DFT results

DFT-r2SCAN gives the (0 0 1) surface plane of SnCu₃ (space group I4/mmm, no. 139) (terminated by CuSn over 2 Cu) a workfunction of 4.59 eV. r²SCAN with HSE06 band edges predicts that the Ta self-interstitial in trirutile magnesium ditantalate has a number of unpaired spins in charge state +5 of 0.00, a number of unpaired spins in charge state +3 of 0.00, a number of unpaired spins in charge state +1 of 0.00, a number of unpaired spins in charge state 0 of 1 and a number of unpaired spins in charge state -1 of 0.00.